Simulation summary

Q: What does r2SCAN give for Re2Tc5Os2Ge [Amm2, No. 38]?
A: The volume is 14.2 Å³ per atom.

Task: estimate the r2SCAN result for MgGa2GeN4 [I-42m].
Answer: volume 11.5 Å³ per atom

Q: What does r2SCAN give for In4C [Pm-3m, No. 221]?
A: The volume is 22.1 Å³ per atom.

Task: estimate the r2SCAN+rVV10 result for ScVMoO7 [P-1, No. 2].
Answer: volume 14.8 Å³ per atom

Q: What does HSE06 give for Te15O32F24 [P1, No. 1]?
A: The volume is 14.9 Å³ per atom.

Task: estimate the PBEsol result for NbW3O8 [Pmmm, No. 47].
Answer: volume 11.1 Å³ per atom

Q: What does r2SCAN+rVV10 give for Hf3P4 [I-43d, No. 220]?
A: The volume is 17.0 Å³ per atom.

Task: estimate the r2SCAN result for Mg2ZrAu [R-3].
Answer: volume 20.6 Å³ per atom

Task: estimate the optB86b-vdW result for Zn2InAlSeS4 [R3m].
Answer: volume 21.1 Å³ per atom

Task: estimate the r2SCAN result for MoMn2C2 [Cmcm, No. 63].
Answer: volume 10.4 Å³ per atom

Task: estimate the r2SCAN result for YScO2(O2) [P-1, No. 2] (no spin).
Answer: volume 11.7 Å³ per atom

Q: What does r2SCAN give for YMo2N5 [Pnc2, No. 30]?
A: The volume is 16.1 Å³ per atom.